First-principles data

crystal & space group & functional & result \\
\hline
NaEu2Te3 & C2/c & r2SCAN+rVV10 & volume per atom 33.2 Å³/atom \\
Ca2ZnIn8 & P4/mmm & DFT (r2SCAN) & imaginary part of the interband dielectric function at 3 eV 6.9; imaginary part of the interband dielectric function at 5 eV 3.4 \\
monoclinic Zr6CP2 & C2/m & DFT (r2SCAN) & electron occupation of the 4d subshell per zirconium atom 3.1; normalized first moment of the occupied Zr 4d projected density of states about EF -2.05 eV; electron occupation of the 2p subshell per carbon atom 3.3; normalized first moment of the occupied C 2p projected density of states about EF -3.22 eV; electron occupation of the 3p subshell per phosphorus atom 3.7; normalized first moment of the occupied P 3p projected density of states about EF -4.01 eV \\
orthorhombic SnRhCuS4 & Imma & DFT (r2SCAN) & Cu-site Vzz 1.04 ×10²¹ V/m²; copper electric field gradient (EFG) asymmetry parameter 0.49; abs(CQ) for Cu 5.52 MHz; highest NQR transition frequency for Cu 2.87 MHz; Rh-site Vzz 2.53 ×10²¹ V/m²; rhodium electric field gradient (EFG) asymmetry parameter 0.73 \\
rhombohedral Ga3Ni4Ge & R3 & DFT (r2SCAN) & C11 258 GPa; C12 109 GPa; C13 119 GPa; C33 266 GPa; C44 79.1 GPa; C14 5.6 GPa \\
hexagonal ordered MnSb0.5As0.5 & P-6m2 & DFT (r2SCAN) & resistivity–mean free path product along the worst axis 15.3 ×10⁻¹⁶ Ω m²; transport spin polarization Pt 52 % \\
trigonal TcTlNaBr6 & P-31c & r2SCAN+rVV10 shifted to the HSE06 gap & refractive index at 589 nm (E ⊥ c) 2.52; n (E ∥ c, λ = 589 nm) 2.58 \\
tetragonal Ga3Pd4Sr2Sb & P-4m2 & DFT (r2SCAN) & density of states at the Fermi level with spin-orbit coupling 0.37 per eV per atom \\